Simulation summary

OH-terminated amorphous SiO2 (4.1 OH nm⁻²), tetrakis(dimethylamido)hafnium adsorbed on a full inhibitor layer of 1,3-diisopropylimidazol-2-ylidene (bound by IiPr + H* → C9H17N2*; 0.7 per nm²), 1.45 nm² surface unit cell; rev-vdW-DF2//r2SCAN+rVV10 (remark: not checked against measurements; includes a rearrangement of the surface; one patch of a glass that a learned potential made; the slab has a lower form); molecular adsorption energy (negative if bound) -1.23 eV